compound; space group; case; theory; remark; result
bare W(110); -; "reaction Ru(chd)(CO)3 → C9H7O3Ru* + H* (by C-H scission; Ru(chd)(CO)3 = tricarbonyl(1,3-cyclohexadiene)ruthenium), 1.13 nm² cell"; r²SCAN+rVV10; not checked against measurements; ΔE_rxn (separated reactants → adsorbed products) -5.69 eV
zinc blende AlP; F4̄3m; Ti_Al; r²SCAN; -; "Q_Bader(Ti), q = +1 1.65 e; Q_Bader(Ti), q = 0 1.53 e; Q_Bader(Ti), q = -1 1.34 e"
the gas-phase reaction BiH2Cl → BiH2 + Cl; -; -; a collision-limit estimate on ωB97M-V//PBE0-D3(BJ); not checked against measurements; "log10 of an upper bound on the high-pressure rate constant in s⁻¹ at 200 °C -16.6; log10 of an upper bound on the high-pressure rate constant in s⁻¹ at 300 °C -10.9; log10 of an upper bound on the high-pressure rate constant in s⁻¹ at 400 °C -6.9"
gaseous In(NH3)⁻; -; triplet, in loosely held pieces, anion of: ammineindium; ωB97X-D3(BJ); -; "ZPE 0.971 eV; harmonic wavenumber of the lowest-frequency vibration 95 cm^-1; largest harmonic wavenumber 3598 cm^-1"